{"formula": "Pt3 S2 Se3 Te1", "sg": "P3m1, #156", "xc": "LDA (VWN)", "density of states within about 0.2 eV of the Fermi level [states/eV per atom]": 0.241}
{"formula": "Ir3 Ni1 Si2", "sg": "P4̄m2, #115", "xc": "DFT (LDA)", "volume [Å³/atom]": 14}
{"formula": "La2 Se3", "sg": "Pnma, #62", "xc": "hybrid DFT (HSE06)", "volume [Å³/atom]": 28}
{"formula": "Cl4 O1 W1", "sg": "I4, #79", "case": "biaxially strained by -1% in the (001) plane", "xc": "hybrid DFT (HSE06)", "calculated band gap [eV]": 2.6}
{"formula": "Br4 Hg1 Na2", "sg": "Cmmm, #65", "xc": "AM05", "electron effective mass [m_e]": 0.41}
{"formula": "Ag1 Au3 Zr2", "sg": "P4/mmm, #123", "xc": "r²SCAN-L", "density of states within about 0.2 eV of the Fermi level [states/eV per atom]": 0.924}
{"formula": "Ba3 Br2 N4 Sr1", "sg": "P1, #1", "xc": "PET-OMat-S (machine-learned potential)", "formation energy [eV/atom]": -1.2}
{"formula": "F4 In1 Lu1", "sg": "C2/c, #15", "xc": "DFT (r2SCAN)", "volume [Å³/atom]": 18}